Calculated properties

Task: estimate the HSE06 result for Al on Si's site next to F on O's site in α-quartz SiO2 [P3221] (charge -1, spin 1/2, about C1 symmetry, nucleus: O with 2 Si at 1.60 to 1.63 Å, 1.63 Å from the atom with the most spin) (remark: this charge is never the stable one).
Answer: net p spin on the atom (in its PAW sphere) 0.021 electrons

Task: estimate the HSE06 result for the point defect Wᵢ in monoclinic HfO₂ (charge -1, spin 1/2, about C1 symmetry, nucleus: O with 4 Hf at 2.15 to 2.26 Å, 3.03 Å from the atom with the most spin).
Answer: net p spin on the atom (in its PAW sphere) 0.031 electrons

Q: What does HSE06 give for the (Hᵢ + Oᵢ) complex in sapphire (Al₂O₃) (charge 0, spin 1/2, about C1 symmetry, nucleus: O with 4 Al at 1.84 to 2.00 Å, 2.18 Å from the atom with the most spin) (remark: this charge is never the stable one)?
A: The net p spin on the atom (in its PAW sphere) is 0.037 electrons.

Q: What does HSE06 give for the point defect V_Ga in wurtzite GaN [P6₃mc] (charge -2, spin 1/2, about Cs symmetry, nucleus: N with 3 Ga at 1.92 to 1.93 Å, with the most spin)?
A: The net p spin on the atom (in its PAW sphere) is 0.543 electrons.

Q: What does HSE06 give for the point defect As_Si in β-Si₃N₄ [P6₃/m] (charge 0, spin 1/2, about Cs symmetry, nucleus: N with 3 Si at 1.72 to 1.74 Å, 4.52 Å from the atom with the most spin, mean of 2 alike) (remark: this charge is never the stable one)?
A: The net p spin on the atom (in its PAW sphere) is 0.005 electrons.

Task: estimate the HSE06 result for the point defect Ti_Hf in monoclinic HfZrO₄ [Pc] (polar orthorhombic phase, Hf and Zr in alternate (001) planes, charge +2, spin 1, about C1 symmetry, nucleus: O with 1 Ti at 1.90 Å, 1 Zr at 2.25 Å and 1 Hf at 2.53 Å, 2.75 Å from the atom with the most spin) (remark: a lower, rearranged state exists).
Answer: net p spin on the atom (in its PAW sphere) 0.407 electrons

Task: estimate the HSE06 result for Cu on Ti's site in rutile TiO2 [P42/mnm] (charge +2, spin 5/2, about C1 symmetry, nucleus: O with 3 Ti at 1.91 to 2.00 Å, 3.51 Å from the atom with the most spin, mean of 2 alike) (remark: a lower, rearranged state exists).
Answer: net p spin on the atom (in its PAW sphere) 0.025 electrons

Task: estimate the HSE06 result for the point defect Nᵢ in beta-Ga₂O₃ [C2/m] (charge +1, spin 1, about Cs symmetry, nucleus: N with 1 O at 1.22 Å and 2 Ga at 2.04 to 2.05 Å, part of the defect and with the most spin).
Answer: net p spin on the atom (in its PAW sphere) 0.731 electrons

Q: What does HSE06 give for the point defect Se_O in monoclinic InGaZnO₄ [P2/m] (Ga and Zn ordered in rows, charge +1, spin 1/2, on the O site with 2 Ga and 2 Zn at a mean 2.03 Å, about Cs symmetry, nucleus: O with 1 Ga at 1.86 Å and 2 Zn at 1.97 to 1.99 Å, 2.83 Å from the atom with the most spin, mean of 2 alike) (remark: this charge is never the stable one)?
A: The net p spin on the atom (in its PAW sphere) is 0.080 electrons.

Task: estimate the HSE06 result for the point defect Cu_Zr in baddeleyite (ZrO₂) (charge -2, spin 1/2, about C1 symmetry, nucleus: O with 1 Cu at 1.91 Å and 2 Zr at 1.99 to 2.11 Å, 1.91 Å from the atom with the most spin).
Answer: net p spin on the atom (in its PAW sphere) 0.047 electrons

Q: What does HSE06 give for the (Ti_In + Oᵢ) complex in bixbyite In₂O₃ (charge 0, spin 1/2, on the In site with 6 O at a mean 2.19 Å, about C1 symmetry, nucleus: O with 1 Ti at 1.85 Å, 1 O at 2.04 Å and 1 In at 2.15 Å, part of the defect and with the most spin) (remark: this charge is never the stable one)?
A: The net p spin on the atom (in its PAW sphere) is 0.466 electrons.

Q: What does HSE06 give for the point defect Cᵢ in wurtzite AlN (charge 0, spin 1, about Cs symmetry, nucleus: N with 1 C at 1.31 Å and 2 Al at 1.81 to 1.86 Å, 1.31 Å from the atom with the most spin) (remark: the ground state is unsure)?
A: The net p spin on the atom (in its PAW sphere) is 0.426 electrons.